We ran DFT (r2SCAN) on RbLi2(IO3)3 in P21/c and found that its electrons per atom (filled shells, Rb 4p) is 6.0, its band centre from the valence band top (filled shells, Rb 4p) is -8.09 eV, its electrons per atom (filled shells, I 5p) is 2.3, its band centre from the valence band top (filled shells, I 5p) is -4.69 eV, its electrons per atom (filled shells, O 2p) is 5.0 and its band centre from the valence band top (filled shells, O 2p) is -1.91 eV.
We ran r2SCAN+U on Sr3Nb2MoO9 in P-3m1 and found that its plasma frequency is 2.43 eV, its rms Fermi velocity is 4.51 ×10⁵ m/s, its resistivity times mean free path is 39.8 ×10⁻¹⁶ Ω m², its lowest plasma frequency is 2.09 eV, its highest plasma frequency is 2.58 eV and its resistivity times mean free path along best axis is 36.4 ×10⁻¹⁶ Ω m².
We ran DFT (r2SCAN) on Ti2BC in Cmcm and found that its formation energy is -0.95 eV/atom.
When Ni2IrZn4 in I4/mmm is calculated with DFT (r2SCAN), the mean Bader basin volume (Ni) is 13.1 Å³, the mean Bader basin volume (Ir) is 19.2 Å³ and the mean Bader basin volume (Zn) is 12.7 Å³.
We ran DFT (r2SCAN) on monoclinic W₂GaLiO₈ in P2/c, monoclinic and found that its mean Bader charge (Li) is 0.92 e, its mean Bader charge (Ga) is 2.06 e, its mean Bader charge (W) is 3.11 e and its mean Bader charge (O) is -1.15 e.
We ran hybrid DFT (HSE06) on FrNa2SbS4 in I-42m and found that its calculated least direct gap is 3.51 eV, its calculated band gap with spin-orbit coupling is 3.36 eV and its calculated least direct gap with spin-orbit coupling is 3.36 eV.
When monoclinic CoV₂O₁₀P₂ in P2₁/c, monoclinic is calculated with r2SCAN+U, the elastic constant (C11) is 279 GPa, the elastic constant (C12) is 79.2 GPa, the elastic constant (C13) is 70.9 GPa, the elastic constant (C22) is 168 GPa, the elastic constant (C23) is 70.2 GPa and the elastic constant (C33) is 125 GPa.
We ran DFT (r2SCAN) on orthorhombic NiTaP₂ in Pnma, orthorhombic and found that its elastic constant (C44) is 126 GPa, its elastic constant (C55) is 89.7 GPa and its elastic constant (C66) is 147 GPa.
We ran hybrid DFT (HSE06) on monoclinic ThCe₂Rb₃Se₆ in C2/m, monoclinic and found that its calculated band gap is 0.00 eV.
We ran DFT (r2SCAN) on BaCaCuF7 in P21/c and found that its bulk modulus is 60 GPa.
We ran DFT (r2SCAN) on hexagonal Fe₆MnP₄ in P6̄m2, hexagonal and found that its permittivity at 633 nm (ε1) is 0.13 and its permittivity at 633 nm (ε2) is 22.
When orthorhombic Tl₂KCl₃ in Immm, orthorhombic is calculated with r2SCAN+rVV10 shifted to the HSE06 gap, the refractive index at 589 nm (along a) is 1.96, the refractive index at 589 nm (along b) is 2.01 and the refractive index at 589 nm (along c) is 1.97.